| formula | space group | case | functional | remark | change in the rigid work of separation per Ta atom (from the pure crystal's) [eV] | peak traction (in rigid separation, estimated at r2SCAN's peak opening) [GPa] | relative change in the peak traction (from the pure crystal's, estimated at r2SCAN's peak opening) [%] |
|---|---|---|---|---|---|---|---|
| Rh | Fm-3m | cleavage through a sheet of Ta on Rh sites in the (111) plane, 4.0 Ta per nm² or 1 per 4 primitive cells of the plane, neutral cell, cut between atomic planes 2.19 Å apart | PBEsol on rescaled r2SCAN geometries | not checked against measurements; may be of another magnetic state | 0.48 | 38.6 | 2.0 |